Simulation summary

At the harmonic transition-state theory on RPBE//rev-vdW-DF2 level, the reaction Ni(PF3)4* → Ni(PF3)3* + PF3* on Ni/Si-terminated NiSi(111) precovered with 13.0 Si per nm² (1.54 nm² cell) (remark: the surface itself rearranges; the search may have missed a lower arrangement of the layer; the reactant is unbound in this method, so this means little) shows a log10 of the forward rate constant in s⁻¹ at 200 °C of 1.1, a log10 of the forward rate constant in s⁻¹ at 300 °C of 3.1 and a log10 of the forward rate constant in s⁻¹ at 400 °C of 4.6.
According to harmonic transition-state theory on optB88-vdW//rev-vdW-DF2, the reaction BHCl2* → BCl2* + H* on Mo(110) (remark: the same calculation in rev-vdW-DF2 missed its lab check on barriers) has a log10 of the forward rate constant in s⁻¹ at 200 °C of 9.0, a log10 of the forward rate constant in s⁻¹ at 300 °C of 9.8, a log10 of the forward rate constant in s⁻¹ at 400 °C of 10.4, a log10 of the reverse rate coefficient in s⁻¹ per surface site at 300 °C, for unit coverages of the reacting species of 9.9 and a log10 of the reactive sticking coefficient at 300 °C of 0.0.
According to harmonic transition-state theory on r2SCAN+rVV10//rev-vdW-DF2, the reaction RhCl(PF3)* → RhCl* + PF3* on Rh(111) precovered with 6.0 O per nm² (1.01 nm² cell) (remark: the same calculation in rev-vdW-DF2 missed its lab check on clean surfaces' barriers; the barrier may be too high, as the path starts above the reactants' lowest state; the layer rearranges into a higher form than its reference, and a lower one may exist; the barrier may be too low, as DFT didn't follow the whole path; the slab's lower magnetic state isn't used) has a log10 of the forward rate constant in s⁻¹ at 200 °C of 4.3, a log10 of the forward rate constant in s⁻¹ at 300 °C of 5.8, a log10 of the forward rate constant in s⁻¹ at 400 °C of 6.8 and a log10 of the reverse rate coefficient in s⁻¹ per surface site at 300 °C, for unit coverages of the reacting species of 0.8.
According to harmonic transition-state theory on optB88-vdW//rev-vdW-DF2, the reaction CH3C(CH2)CH2* → tmm* + H* on Si-terminated tetragonal MoSi2(112) (tmm: trimethylenemethane) (remark: the same calculation in rev-vdW-DF2 missed its lab check on barriers) has a log10 of the forward rate constant in s⁻¹ at 200 °C of 5.2, a log10 of the forward rate constant in s⁻¹ at 300 °C of 6.6, a log10 of the forward rate constant in s⁻¹ at 400 °C of 7.5 and a log10 of the reverse rate coefficient in s⁻¹ per surface site at 300 °C, for unit coverages of the reacting species of 3.2.
At the harmonic transition-state theory on optB88-vdW//rev-vdW-DF2 level, the elementary step CHCHCHC* + O* → CCHCHC* + OH* on Ru(0001) (remark: the same calculation in rev-vdW-DF2 missed its lab check on barriers) shows a log10(kf/s⁻¹) at 200 °C, per site at unit coverages of -2.0, a log10(kf/s⁻¹) at 300 °C, per site at unit coverages of 0.7, a log10(kf/s⁻¹) at 400 °C, per site at unit coverages of 2.6 and a log10 of the reverse rate coefficient in s⁻¹ per surface site at 300 °C, for unit coverages of the reacting species of 4.5.
According to harmonic transition-state theory on rev-vdW-DF2, the Langmuir–Hinshelwood step TiHI3* + H* → TiI3* + H2* on the Al-terminated (110) face of γ-TiAl (remark: this method missed its lab check on barriers; the saddle is only one stage's, and another may be higher; a lower path, on which other bonds change too, may exist; DFT didn't follow the whole path) has a log10(kf/s⁻¹) at 200 °C, per site at unit coverages of -1.1, a log10(kf/s⁻¹) at 300 °C, per site at unit coverages of 1.5, a log10(kf/s⁻¹) at 400 °C, per site at unit coverages of 3.3 and a log10 of the reverse rate coefficient in s⁻¹ per surface site at 300 °C, for unit coverages of the reacting species of 6.3.
According to harmonic transition-state theory on optB88-vdW//rev-vdW-DF2, loss of one I atom from adsorbed SiI2CH2CHCH2 to the surface, forming SiICH2CHCH2* and I*, on Si-terminated CoSi2(111) (remark: the same calculation in rev-vdW-DF2 missed its lab check on barriers) has a log10 of the forward rate constant in s⁻¹ at 200 °C of 10.7, a log10 of the forward rate constant in s⁻¹ at 300 °C of 11.1, a log10 of the forward rate constant in s⁻¹ at 400 °C of 11.3 and a log10 of the reverse rate coefficient in s⁻¹ per surface site at 300 °C, for unit coverages of the reacting species of 8.5.
At the harmonic transition-state theory on r2SCAN+rVV10//rev-vdW-DF2 level, SiHI3* → SiI3* + H* on Cu(111) (remark: the same calculation in rev-vdW-DF2 missed its lab check on barriers; it probably has a faster way to split; no saddle was found on the path; further bonds break past the saddle) shows a log10 of the forward rate constant in s⁻¹ at 200 °C of 10.2, a log10 of the forward rate constant in s⁻¹ at 300 °C of 10.8, a log10 of the forward rate constant in s⁻¹ at 400 °C of 11.2, a log10 of the reverse rate coefficient in s⁻¹ per surface site at 300 °C, for unit coverages of the reacting species of -0.3 and a log10 of the reactive sticking coefficient at 300 °C of 0.0.